Calculated properties

When PSbSe2Te in #8 is calculated with r2SCAN+D3(BJ), the P-site bond distance averaged over the first neighbor shell is 2.361 angstrom. When BaZn4Si3 in P4/mmm is calculated with LDA (VWN), the N(E) within ~0.2 eV of E_F is 0.235 states/eV per atom. We ran HSE06 on La3P3SeSr3Te2 in #8 (remark: doubtful: it includes the strain energy of another functional's geometry) and found that its E_mix (ref. SrLaPSe and SrLaPTe, both R3m) is 8.729 meV per atom. When Hf2N4TiZr in #99 is calculated with r²SCAN, the N(E) within ~0.2 eV of E_F is 0.342 states/eV per atom.